Computed values

## theta-alumina, magnesium incorporated on the aluminum sublattice neighboring magnesium incorporated on the aluminum sublattice (Mg_Al–Mg_Al), charge 0, spin 1, on the Al site with 6 O at a mean 1.93 Å and the Al site with 6 O at a mean 1.93 Å, about Ci symmetry, nucleus: O with 2 Al at 1.75 to 1.92 Å and 2 Mg at 2.01 to 2.06 Å, 2.83 Å from the atom with the most spin, mean of 2 alike
PBEsol on HSE06 geometries results
¹⁷O A_iso: -0.94 MHz
electron–nuclear dipolar coupling constant T for ¹⁷O (A∥ = A_iso + 2T): -3.62 MHz
¹⁷O quadrupole coupling constant: -1.86 MHz
local spin population from Voronoi analysis: 0.046 electrons

## alpha-quartz SiO2 (P3221), Ga on Si's site next to interstitial Li, charge -1, spin 1/2, about C1 symmetry, nucleus: O with 1 Si at 1.58 Å, 1 Li at 1.82 Å and 1 Ga at 2.01 Å, 2.01 Å from the atom with the most spin
PBEsol on HSE06 geometries results
remark: this charge is never the stable one
¹⁷O A_iso: -37.7 MHz
electron–nuclear dipolar coupling constant T for ¹⁷O (A∥ = A_iso + 2T): -1.42 MHz
¹⁷O quadrupole coupling constant: -4.11 MHz
local spin population from Voronoi analysis: 0.014 electrons

## monoclinic hafnium oxide, strontium incorporated on the hafnium sublattice neighboring tungsten incorporated on the hafnium sublattice (Sr_Hf–W_Hf), charge +1, spin 1/2, about C1 symmetry, nucleus: O with 1 O at 2.07 Å and 4 Hf at 2.21 to 2.49 Å, 2.07 Å from the atom with the most spin
PBEsol on HSE06 geometries results
remark: this charge is never the stable one
¹⁷O A_iso: -59.2 MHz
electron–nuclear dipolar coupling constant T for ¹⁷O (A∥ = A_iso + 2T): -65.2 MHz
¹⁷O quadrupole coupling constant: -5.76 MHz
local spin population from Voronoi analysis: 0.412 electrons

## monoclinic gallium oxide, fluorine incorporated on the oxygen sublattice neighboring titanium incorporated on the gallium sublattice (F_O–Ti_Ga), charge +1, spin 1/2, on the O site with 3 Ga at a mean 1.91 Å and the Ga site with 6 O at a mean 2.00 Å, about C1 symmetry, nucleus: O with 2 Ga at 1.83 to 1.93 Å and 1 Ti at 1.99 Å, 1.99 Å from the atom with the most spin
r²SCAN on HSE06 geometries results
remark: in a test radical the isotropic part was over 25% off the all-electron value
¹⁷O A_iso: 1.35 MHz
electron–nuclear dipolar coupling constant T for ¹⁷O (A∥ = A_iso + 2T): -2.38 MHz

## cassiterite (tin dioxide), gallium incorporated on the tin sublattice neighboring nitrogen incorporated on the oxygen sublattice (Ga_Sn–N_O), charge -1, spin 1/2, about C2v symmetry, nucleus: O with 3 Sn at 2.06 to 2.08 Å, 2.97 Å from the atom with the most spin, mean of 4 alike
PBEsol on HSE06 geometries results
¹⁷O A_iso: -1.03 MHz
electron–nuclear dipolar coupling constant T for ¹⁷O (A∥ = A_iso + 2T): -2.68 MHz
¹⁷O quadrupole coupling constant: 6.34 MHz
local spin population from Voronoi analysis: 0.015 electrons

## hafnon (hafnium silicate), silicon antisite on the hafnium site neighboring an oxygen vacancy (Si_Hf–V_O), charge -1, spin 1/2, about C1 symmetry, nucleus: O with 2 Si at 1.67 to 1.76 Å and 1 Hf at 2.23 Å, 1.76 Å from the atom with the most spin
DD-PBE0 on HSE06 geometries results
¹⁷O A_iso: -13.9 MHz
electron–nuclear dipolar coupling constant T for ¹⁷O (A∥ = A_iso + 2T): -4.99 MHz
¹⁷O quadrupole coupling constant: 4.42 MHz
local spin population from Voronoi analysis: 0.026 electrons

## magnesium oxide, boron incorporated on the magnesium sublattice neighboring a magnesium vacancy (B_Mg–V_Mg), charge 0, spin 1/2, about Cs symmetry, nucleus: O with 6 Mg at 2.08 to 2.14 Å, 2.95 Å from the atom with the most spin, mean of 2 alike
DFT-HSE06 results
remark: HSE06, which gave the structure, may spread the hole too far
¹⁷O A_iso: -2.42 MHz
electron–nuclear dipolar coupling constant T for ¹⁷O (A∥ = A_iso + 2T): -5.50 MHz
¹⁷O quadrupole coupling constant: -0.82 MHz
η_EFG: 0.75
local spin population from Voronoi analysis: 0.030 electrons
local s-channel spin population (PAW-sphere projection): 0.001 electrons

## monoclinic ZrO2 (P21/c), Os on Zr's site, charge +2, spin 1, about C1 symmetry, nucleus: O with 1 Os at 2.01 Å and 3 Zr at 2.21 to 2.35 Å, 2.01 Å from the atom with the most spin
r²SCAN on HSE06 geometries results
remark: in a test radical the isotropic part was over 25% off the all-electron value
¹⁷O A_iso: -6.29 MHz
electron–nuclear dipolar coupling constant T for ¹⁷O (A∥ = A_iso + 2T): -4.15 MHz